{"formula": "C54-TiSi2", "xc": "r2SCAN", "net magnetization [μB/atom]": 0.0}
{"formula": "ScTaN2", "sg": "P4/mmm", "xc": "r2SCAN", "net magnetization [μB/atom]": 0.0}
{"formula": "ZrGe2O6", "sg": "Pbcn", "xc": "LDA", "net magnetization [μB/atom]": 0.0}
{"formula": "Aurivillius-phase SrBi2Ta2O9", "sg": "Cmc2_1", "xc": "r2SCAN+rVV10", "net magnetization [μB/atom]": 0.0}
{"formula": "TlBi2O6", "sg": "P-31m", "xc": "r2SCAN", "net magnetization [μB/atom]": 0.0}
{"formula": "Lu3GeSe2", "sg": "Immm", "xc": "r2SCAN+rVV10", "net magnetization [μB/atom]": 0.0}
{"formula": "alpha-Cd3TeO6", "xc": "r2SCAN+rVV10", "net magnetization [μB/atom]": 0.0}
{"formula": "Zr4ZnGa10Al", "sg": "P4mm", "xc": "PBEsol", "net magnetization [μB/atom]": 0.0}
{"formula": "Ba2HfO4", "sg": "I4/mmm", "xc": "r2SCAN", "net magnetization [μB/atom]": 0.0}
{"formula": "Sr2V3O9", "sg": "Cc", "xc": "r2SCAN+U+rVV10", "net magnetization [μB/atom]": 0.0}
{"formula": "Mg5Hf3", "sg": "P4/mmm", "xc": "r2SCAN+rVV10", "net magnetization [μB/atom]": 0.0}
{"formula": "Y2Ir2Ga", "sg": "Immm", "xc": "r2SCAN", "net magnetization [μB/atom]": 0.0}
{"formula": "MoAs", "sg": "P-6m2", "xc": "r2SCAN", "net magnetization [μB/atom]": 0.0}
{"formula": "RhAl15Bi8As8", "sg": "C2", "xc": "r2SCANh", "net magnetization [μB/atom]": 0.0}
{"formula": "Fe2CoSn3", "sg": "Cmmm", "xc": "r2SCAN", "net magnetization [μB/atom]": 1.1}
{"formula": "PuFeSi2", "sg": "P2_1/m", "xc": "r2SCAN", "net magnetization [μB/atom]": 0.0}
{"formula": "In24SnSi23O72", "sg": "P312", "xc": "r2SCAN", "net magnetization [μB/atom]": 0.0}
{"formula": "La4Au3Ge", "sg": "Pmm2", "xc": "r2SCAN", "remark": "the magnetic order is undecided", "net magnetization [μB/atom]": 0.0}
{"formula": "C12N2F10", "sg": "C2/c", "xc": "r2SCAN+rVV10", "net magnetization [μB/atom]": 0.0}
{"formula": "SrAl4O7", "sg": "C2/c", "xc": "HSE06", "net magnetization [μB/atom]": 0.0}
{"formula": "La2ZnO4", "sg": "Pnma", "xc": "r2SCAN+D4", "net magnetization [μB/atom]": 0.0}
{"formula": "Sc2CuSi", "sg": "P2_1/m", "xc": "r2SCAN+rVV10", "net magnetization [μB/atom]": 0.2}
{"formula": "LaThCo4", "sg": "R3m", "xc": "r2SCAN", "net magnetization [μB/atom]": 0.0}
{"formula": "Au3Sn4", "sg": "R-3m", "xc": "r2SCAN+rVV10", "net magnetization [μB/atom]": 0.0}
{"formula": "GaAl4Sb5", "sg": "Imm2", "xc": "HSE06", "net magnetization [μB/atom]": 0.0}
{"formula": "BaSrRuO4", "sg": "I4mm", "xc": "r2SCAN", "remark": "the magnetic order is undecided", "net magnetization [μB/atom]": 0.3}
{"formula": "Y4PtSe3", "sg": "I4/mmm", "xc": "optB86b-vdW", "net magnetization [μB/atom]": 0.0}
{"formula": "Cu3InTe4", "sg": "P-4m2", "xc": "r2SCAN+rVV10", "net magnetization [μB/atom]": 0.0}
{"formula": "Fe4Co5", "sg": "I4/mmm", "xc": "r2SCAN", "net magnetization [μB/atom]": 2.3}
{"formula": "BaSr8Ca18O27", "sg": "R-3m", "xc": "r2SCAN", "net magnetization [μB/atom]": 0.0}
{"formula": "Zr4Fe4Ge7", "sg": "I4/mmm", "xc": "r2SCAN", "net magnetization [μB/atom]": 0.0}
{"formula": "Bi7ZnGe8Te20", "sg": "P3m1", "xc": "r2SCAN+D4", "net magnetization [μB/atom]": 0.0}